Q: What does r2SCAN+rVV10 give for Li substituting for Ni (site 1 of 2) in La4Ni3O8 in I4/mmm (1 in 6)?
A: The density of electronic states g(E) within roughly 0.4 eV on either side of the Fermi level is 0.077 states/eV per atom, the spin polarisation near the Fermi level is 40.66 %, the net spin magnetic moment per cell is 2.998 Bohr magnetons and the largest on-site spin moment is 0.818 Bohr magnetons.

Task: estimate the r2SCAN+D3(BJ)-ATM result for the (100) face of Ag₃Sn intermetallic in I4/mmm, #139 (4.2 Å film).
Answer: E_surf 0.96 J/m^2

Task: estimate the LDA result for C15 ZrMo₂.
Answer: density of electronic states g(E) within roughly 0.4 eV on either side of the Fermi level 0.652 states/eV per atom

Q: What does GGA-PBEsol give for the (110) face of LiVSi₂O₆ pyroxene (12.5 Å film)?
A: The E_surf is 0.88 J/m^2.

Task: estimate the GGA-PBEsol result for In4AlP4Sb in I-4m2.
Answer: density of electronic states g(E) within roughly 0.4 eV on either side of the Fermi level 0.044 states/eV per atom

Q: What does r²SCAN give for the (11-20) face of ScTlGeBr₆ in P312, #149 (3.5 Å film)?
A: The calculated band gap is 2.89 eV.

Task: estimate the DD-r2SCANH result for In₅AlP₃As₃ in P1, #1.
Answer: calculated largest energy gap near the Fermi level 1.251 eV and calculated HOMO-LUMO gap 1.251 eV

Q: What does HISS give for a neutral Mo interstitial in MoSn3S4Te4 in Cm (24-atom cell)?
A: The density of electronic states g(E) within roughly 0.4 eV on either side of the Fermi level is 0.187 states/eV per atom.

Q: What does LDA+SOC give for a sheet of InSnTe in R-3m (1 layer) (remark: doubtful: it includes the strain energy of another functional's geometry)?
A: The E_form is -0.12 eV atom⁻¹.

Q: What does GGA-PBEsol give for the Zn_Rh× defect in TaRhZn₂ intermetallic in P4mm, #99 (32-atom cell, from the pure elements)?
A: The formation energy is 1.36 eV.

Q: What does TASK give for the (010) surface of BiAs3Se6 in P21/m (7.7 Å film)?
A: The ionization energy is 5.38 eV.

Q: What does GGA-PBEsol give for LaCu₃S₃ (lanthanum copper sulfide) in R-3, #148?
A: The calculated largest energy gap near the Fermi level is 1.139 eV and the calculated HOMO-LUMO gap is 1.139 eV.